DFT results

When GaCoMo(110) surface (F4̄3m, #216) (9.8 Å thick) is calculated with WC, the WF is 4.5 eV. When Cl substituting for S (next to 1 Hg and 3 Zn) in Cd2HgZn3S6 (P3m1) (1 in 18) is calculated with DFT-PBEsol (remark: doubtful), the net spin magnetic moment per cell is 0.301 μ_B and the largest atomic spin magnetic moment is 0.019 μ_B. When Al₃Ru (P4₂/mnm, #136) is calculated with DFT-r2SCAN, the mean atomic volume is 17 Å3/atom. We ran DFT-r2SCAN on a neutral native Be interstitial (Beᵢ) in BeSrSbH (P3m1, #156) (72-site supercell) and found that its maximum atomic displacement in the host lattice is 0.567 Å. We ran TM on CoAl5 (P-3m1) and found that its electronic DOS in a window of about ±0.4 eV centered on the Fermi energy is 0.483 states/eV per atom, its spin polarisation near the Fermi level is -17.63 % and its largest atomic spin magnetic moment is 0.694 μ_B. We ran SOGGA on a neutral N interstitial (Nᵢ) in Rh₆BaGe₄ (P6̄m2, #187) (33-atom supercell, referenced to the pure elements) (remark: doubtful: it includes the strain energy of another functional's geometry) and found that its energy of formation is 1.6 eV. We ran HISS on a Cl-on-S substitution (Cl_S) in AgZr₂S₄ (Fd3̄m, #227) (1/32 substitution) and found that its electronic DOS in a window of about ±0.4 eV centered on the Fermi energy is 0.323 states/eV per atom. When Ir₂V(001) surface (I4₁/amd, #141) (5.8 Å thick) is calculated with DFT-r2SCAN, the WF is 5.1 eV. We ran DFT-PBEsol on neutral Mg on the Si site (Mg_Si) (site 2 of 3) in Mg₃GeSi₄N₈ (C2, #5) (32-atom supercell, referenced to the pure elements) and found that its energy of formation is 0.6 eV. When Ag substituting for Fe (site 1 of 4) in Fe4Co7Pt3 (P4mm) (25% Ag) is calculated with DFT-HSE06, the electronic DOS in a window of about ±0.4 eV centered on the Fermi energy is 0.293 states/eV per atom, the spin polarisation near the Fermi level is -28.74 %, the net spin magnetic moment per cell is 24.97 μ_B and the largest atomic spin magnetic moment is 3.304 μ_B. When 1T-SiTe₂ is calculated with r2SCAN+rVV10, the electronic DOS in a window of about ±0.4 eV centered on the Fermi energy is 0.391 states/eV per atom. We ran WC on Cu₂Ag₂Co (Fmmm, #69) and found that its magnetic moment per atom is 0.3 μB/atom.